Simulation summary

| crystal | symmetry | system | functional | remark | result |
|---|---|---|---|---|---|
| dissociation of adsorbed MoOBr₃ into adsorbed MoOBr₂ and Br on C-precovered Mo(110) (8.9 C atoms per nm²) | - | supercell area of 1.12 nm² | rev-vdW-DF2 | this method puts whole depositions too far uphill; the surface itself rearranges; an adsorbed state may be short-lived; the layer rearranges into a higher form than its reference, and a lower one may exist; the layer rearranges into a lower form than its reference; the layer has a lower arrangement that the search missed; may include a further rebuilding of the surface | reaction energy (each species adsorbed separately) -1.14 eV |
| HfO₂:Si (polar orthorhombic, Pca2_1) with Si on 3.12% of cation sites and 3.12% of O sites vacant, the vacancies uncompensated | - | cell and ions relaxed to zero stress, single Hf₃₁SiO₆₂ SQS cell, single-domain state, 1 along the long axis, 3 along P measured from the fluorite phase | DFT-PBEsol | not checked against measurements | piezoelectric constant d33 -3.1 pm/V; piezoelectric constant d31 -2.2 pm/V; piezoelectric constant d32 -1.3 pm/V; piezoelectric constant d15 -2.2 pm/V; piezoelectric constant d24 8.8 pm/V; piezoelectric constant d33,f of a clamped film (along c) -4.29 pm/V |
| amorphous SiOCN network in which 11% of the atoms are hydrogen (simulation cell Si₄₀O₄₀N₁₈C₁₀H₁₄) | - | reaction Si-N + NH3 → Si-NH2 + H-N of one molecule with one Si-N bond, one typical scissile bond of 1.73 Å, first coordination shell of the attacked Si: 2 O, 1 N, 1 C, of the leaving N: 3 Si at 116° and 118° from the bond | PBE0-D3(BJ) on r²SCAN+rVV10 geometries | the same calculation in r2SCAN+rVV10 missed its lab check on reaction energies; the glass is a bond-switching model; the attacked bond doesn't fully break | reaction energy (from the free gas and the empty glass, negative if favourable) 1.61 eV |
| amorphous In-Zn mixed oxide with a molar In-to-Zn ratio of 5:1 | - | O atom (bonded to 4 In; 3.07 Å from the defect) at an O vacancy (charge +2; the missing O was bonded to 2 In and 1 Zn; nearest metals In at 1.9 Å, Zn at 2.0 Å, In at 2.2 Å, In at 3.0 Å and In at 3.2 Å) | LAK on r²SCAN geometries | such values missed their lab check; a learned potential made the glass; the structure isn't a minimum in HSE06 | quadrupole coupling C_Q of ¹⁷O 2.82 MHz |
| wurtzite AlN with Sc on 41.7% of the cation sites | - | (0001) film at -2% biaxial strain, one quasi-random Al28Sc20N48 cell, single domain | r²SCAN+rVV10 | not checked against measurements | piezoelectric constant d33,f of a clamped film (along its normal) 8.83 pm/V |
| gaseous WOCl4(SMe2) | - | name: tetrachloro(dimethyl sulfide)oxotungsten | ωB97M-V//ωB97X-D3(BJ) | not checked against measurements; DFT may falsely share the charge between the ion's pieces | adiabatic ionization energy (the cation is in loosely held pieces) 8.82 eV |
| parallel bilayer of GaSe-type AlTe on InSe midway between AbbA BccB and AbbA CaaC stacking | - | site order bottom to top, uppercase = anion, coherently strained layers | optB86b-vdW | not checked against measurements | electrostatic potential step (vacuum above minus below) 153.6 mV |
| low-density non-crystalline InGaZnO₄ (mass density 5.53 g/cm³) | - | Zn atom (bonded to 4 O; 3.42 Å from the defect) at an O vacancy holding one H (charge -1; as H on metal; the missing O was bonded to 1 In and 2 Ga; nearest metals Ga at 1.6 Å, In at 2.1 Å, Ga at 2.5 Å, Zn at 3.4 Å and In at 3.5 Å) | DFT-r2SCAN | not checked against measurements; a learned potential made the glass; metals trap two of the electrons, and in HSE06 such forms are almost never as stable as charge +1; includes a lasting rearrangement of the glass; without the cell's charged background, about 0.2 eV higher per unit of positive charge; with the core hole its sign may differ | initial-state Zn 1s binding-energy shift (relative to its element's mean in the defect-free film) -0.07 eV; initial-state Zn 1s binding-energy shift (relative to the same atom without the defect) -0.03 eV |
| fluorinated beta-Ga₂O₃(010), 11.6 F/nm² | - | reaction Ga(CH3CN)* + 3 F* → Ga vacancy + GaF3(CH3CN)(g) at a top Ga atom (originally bonded to 3 F and 2 O), 1.37 nm² supercell | r²SCAN+rVV10 | not checked against measurements; the surface is metastable, as it has a lower form | desorption energy of the etch product 5.25 eV |
| adsorbed SF₆ on unpassivated Si(100) with a p(2×2) buckled-dimer reconstruction | - | coverage 0.85 per nm², reacted: split into SF3 (on Si) and 3 × F (on Si), 3 S-F bonds opened | HSE06-D3//r²SCAN+rVV10 | the same calculation in r2SCAN+rVV10 missed its lab check; other products may be lower | reactive adsorption energy from the gas (negative if exothermic) -8.75 eV |
| V_O at the 180° (010) domain wall in orthorhombic Pca2_1 Hf₀.₅Zr₀.₅O₂ | - | with the tetragonal pattern reversed and the polar layers in register, which is locally Pbca, cations ordered in planes that alternate along c, charge 0, defect at (0.25, 0.75, 0.25) of the non-polar parent's cell, 3-fold O site, one defect per 53 Å² of wall | PBEsol on r²SCAN+rVV10 geometries | not checked against measurements | binding energy to the wall (positive if they attract) 0.017 eV; size of its energy difference between the two domains 0.000 eV |
| α-quartz silica | P3₂21, no. 154 | B-on-Si substitution next to an As-on-Si substitution, charge +1, spin 1/2, about C1 symmetry, nucleus: O with 1 B at 1.45 Å and 1 Si at 1.65 Å, 2.2 Å from the atom with the most spin | DD-PBE0 on HSE06 geometries | HSE06, which gave the structure, may spread the hole too far | isotropic ¹⁷O hyperfine coupling a -39.7 MHz; axial ¹⁷O hyperfine coupling b (A∥ = a + 2b) -60.7 MHz; quadrupole coupling eQVzz/h of ¹⁷O 8.24 MHz; net spin on the atom (in its Voronoi cell) 0.354 electrons |
| OH⁻-mediated Si–O cleavage of SiF₃-OGe(OH)₃, a cluster model of oxidized SiGe, in aqueous solution | - | 3 extra explicit H2O, [etchant] = 1 M, associative pathway | LC-ωPBE-D3(BJ)/SMD//B3LYP-D4 | this method missed its lab check | Gibbs energy of the third intermediate relative to the separated reactants (adduct, 25 °C) -40.0 kJ/mol; Gibbs energy of the product complex relative to the separated reactants (25 °C) -74.2 kJ/mol |
| acac adsorbed on Ru(10-11) | - | acac: acetylacetonate | rev-vdW-DF2 | this method missed its lab check | formation energy (against CH4(g), H2O(g) and H2(g)) 2.97 eV |
| gas-phase reaction e + WBr₄ → WBr₃ + Br⁺ + 2e | - | - | CCSD(T)//ωB97X-D3(BJ) | not checked against measurements | thermochemical threshold energy at 0 K 14.86 eV |
| the aqueous cleavage of the Si-C bond of Si(OH)3-CH2SiH3 (a cluster model of SiC or SiCO) by F⁻ with NH4⁺ | - | 3 further explicit waters, etchant at 1 mol/L, its parts already together, associative path | r²SCAN-D4/SMD//B3LYP-D4 | this method missed its lab check | Gibbs energy barrier at 25 °C (largest rise from the reactants or any minimum reached first) 127.8 kJ/mol; log10 of the Eyring rate per bond in s⁻¹ (25 °C, 1 mol/L of preassociated etchant) -9.6 |
| SnNbS₂ | P6₃/mmc, no. 194 | cell and coordinates from the r²SCAN meta-GGA | r²SCAN with spin–orbit coupling | - | ballistic conductance per area (across the (0001) plane) 0.0947 ×10¹⁵ S/m²; ballistic conductance per area (across the (10-10) plane) 0.377 ×10¹⁵ S/m²; ballistic conductance per area (across the (11-20) plane) 0.359 ×10¹⁵ S/m²; ballistic conductance per area (across the (10-11) plane) 0.376 ×10¹⁵ S/m² |
| the gas-phase dissociation AsHF⁻ → AsH⁻ + F | - | - | ωB97M-V//ωB97X-D3(BJ) | not checked against measurements | dissociation energy at 0 K 4.40 eV |
| clean W(110) surface | - | MoCl5 adsorbed on a full inhibitor layer of p-toluidine (bound by toluidine → C7H8N* + ½ H2; 2.0 per nm²), less one molecule per cell,, supercell area 1.48 nm², p_gas = 10 Pa | transition-state theory on rev-vdW-DF2//r²SCAN+rVV10 | not checked against measurements; with estimated vibrations | log10 of the equilibrium fractional coverage by the intact molecule, ignoring reactions (400 °C) 0.0 |
| amorphous indium gallium zinc oxide with an atomic ratio of In:Ga:Zn = 1:1:4 | - | Ga atom (bonded to 4 O; 3.43 Å from the defect) at an O vacancy holding one H (charge +1; as H on metal; the missing O was bonded to 1 In and 3 Zn; nearest metals Zn at 1.9 Å, Zn at 1.9 Å, Zn at 1.9 Å, In at 2.4 Å and Zn at 3.4 Å) | LAK on r²SCAN geometries | such values missed their lab check; a learned potential made the glass | quadrupole coupling C_Q of ⁷¹Ga -10.5 MHz |
| MoO₂(OH)-OMoO₂OH + HF₂⁻ + NH₄⁺ reaction (aqueous, Mo-O cleavage, MoO₃ cluster model) | - | pathway with the new ligand coordinating to the metal first, 3 additional explicit waters, preformed etchant complex at 1 mol/L | ωB97M-V/SMD//B3LYP-D4 | this method missed its lab check; the metal has fewer neighbors than in many solids, so may react far more easily than its film; the metal may hold too few waters; ωB97M-V's barriers on metals are below measured ones; forms with a further bridge, which can be much lower, were left out | Gibbs energy barrier at 25 °C (largest rise from the reactants or any minimum reached first) 17.2 kJ/mol; log10 of the Eyring rate per bond in s⁻¹ (25 °C, 1 mol/L of preassociated etchant) 9.8 |
| amorphous In-Zn mixed oxide with a molar In-to-Zn ratio of 1:5 | - | Zn atom (with a share of the trapped electrons; neighbours O at 2.04, 2.05 and 2.08 Å; nearest metal Zn at 2.70 Å; 1.51 Å from the defect) at an O vacancy (charge 0; the missing O was bonded to 4 Zn; nearest metals Zn at 1.5 Å, Zn at 1.8 Å, Zn at 2.0 Å, Zn at 2.4 Å and Zn at 3.2 Å) | HSE06 on r²SCAN geometries | such values missed their lab check; a learned potential made the glass; the sign means little, as η is near 1 | quadrupole coupling C_Q of ⁶⁷Zn -12.0 MHz; field-gradient asymmetry η 0.87 |
| uncovered Cu(111) compared with a SiOCH surrogate, methylated amorphous SiO₂ carrying 2.8 Si-bound CH₃ and 1.4 OH per nm² | - | initial uptake of HfCl4 after the inhibitor acetic acid (100 Pa; a layer with a one-molecule gap in each cell wherever it stays, which leaves SiOCH with none), precursor partial pressure 10 Pa | transition-state theory on rev-vdW-DF2//r²SCAN+rVV10 (no better than guessing on published processes) | this method missed its lab check on sticking probabilities; first steps on ideal surfaces, not a film's selectivity; one patch of a glass that a learned potential made; the slab may have a lower form; this approach missed its lab check on selectivity; uptake on Cu(111) is rough | log10 of the uptake rate on Cu(111) over that on SiOCH (150 °C) 1.5; log10 of the uptake rate on Cu(111) over that on SiOCH (250 °C) 2.0 |
| the gas-phase dissociative electron attachment e⁻ + Sn(OtBu)2 → Sn(OtBu)⁻ + OtBu | - | - | ωB97M-V//ωB97X-D3(BJ) | not checked against measurements | thermochemical threshold energy at 0 K 2.68 eV |